Mg2CdZnO4 in #6, neutral point defect Va_Mg (site 2 of 2), under +0.8% of biaxial strain in the (001) plane (on the ordered crystal's own axes), 32-atom cell by SCAN → total spin magnetic moment of the cell 2 μ_B, maximum spin magnetic moment on a single atom 0.377 μ_B